Calculated properties

hexagonal CaCu$_{2}$Ge (P6$_{3}$/mmc, hexagonal), (10$\bar{1}$0) slab, 3.6 Å thin film by HSE06 -> calculated band gap 0.00 eV
tetragonal TaNb$_{2}$CrN$_{2}$ (P4/nmm, tetragonal), (1 0 0) slab, 6.1 Å thin film by HSE06 -> calculated band gap 0.00 eV
Sc2SnN (R-3m) by HSE06 -> calculated band gap 0.00 eV
cubic Rb$_{2}$NaCrF$_{6}$ (Fm$\bar{3}$m, cubic), (1 1 0) slab, 5.9 Å thin film by r2SCAN -> calculated band gap 3.29 eV
HfAuAg (P4/nmm), (100) surface, 5.1 Å film by r2SCAN -> calculated band gap 0.00 eV
Ca2AlNbO6 (P21/c), (010) surface, 8.1 Å film by HSE06 -> calculated band gap 4.31 eV
monoclinic MgCd$_{4}$Se$_{5}$ (Cm, monoclinic), (0 1 0) slab, 4.3 Å thin film by HSE06 -> calculated band gap 2.98 eV
RbZnInAs2 (C2/m), (100) surface, 6.7 Å film by PBEsol -> calculated band gap 0.23 eV
monoclinic Ca$_{2}$AuGe$_{2}$ (C2/m, monoclinic), (0 1 0) slab, 6.6 Å thin film by PBEsol -> calculated band gap 0.00 eV
hexagonal La$_{2}$PdAgGe$_{2}$ (P$\bar{6}$m2, hexagonal), (11$\bar{2}$0) slab, 4.4 Å thin film by r2SCAN+D3(BJ)+SOC -> calculated band gap 0.00 eV
cubic RhGa (P2$_{1}$3, cubic) by revTPSS -> calculated band gap 0.00 eV
tetragonal Y$_{4}$N$_{3}$ (I4/mmm, tetragonal), (1 0 0) slab, 7.3 Å thin film by HSE06 -> calculated band gap 0.00 eV
monoclinic Ta$_{2}$W$_{4}$Mo (Cm, monoclinic), (0 1 0) slab, 6.7 Å thin film by HSE06 -> calculated band gap 0.00 eV
MgLa$_{2}$IrO$_{6}$, (010) film, ≈8-Å-thick layer by HSE06 (remark: doubtful) -> calculated band gap 1.43 eV
KTaO3 (P4mm) by HSE06 -> calculated band gap 3.58 eV; vs expt.: KTaO3 (perovskite, Pm-3m): band gap 3.5 eV (approximate)
SrNiSi$_{2}$, (11-20) film, about 10 Å thick, orientation given in the ordered crystal's axes, with iridium in place of the outermost nickel by HSE06 -> calculated band gap 0.00 eV
orthorhombic lithium cyanide (Pnma, orthorhombic) by HSE06 -> calculated band gap 7.22 eV
Co2HfSiGe (Cmcm) by optB88-vdW -> calculated band gap 0.00 eV
rhombohedral La$_{2}$BiTe (R$\bar{3}$m, rhombohedral), (11$\bar{2}$0) slab, 9.2 Å thin film by MVS -> calculated band gap 0.00 eV
monoclinic Hf$_{2}$ZrTiSe$_{8}$ (C2/m, monoclinic), sheet, 2-layer-thick film by HSE06+D3 -> calculated band gap 0.80 eV
monoclinic NbMo$_{2}$S$_{5}$Se (Cm, monoclinic), sheet, layer count 1 by r2SCAN+D3(BJ) -> calculated band gap 0.00 eV
tetragonal Ni$_{8}$Sb (I4/mmm, tetragonal), (0 0 1) slab, 5.4 Å thin film by MVS -> calculated band gap 0.00 eV
tetragonal Hf$_{3}$Zn$_{2}$In (P4/mmm, tetragonal), (1 1 0) slab, 8.5 Å thin film by HSEsol -> calculated band gap 0.00 eV
monoclinic Sc$_{2}$RhGeSi (C2/m, monoclinic), (0 0 1) slab, 8.4 Å thin film by HSE06 -> calculated band gap 0.00 eV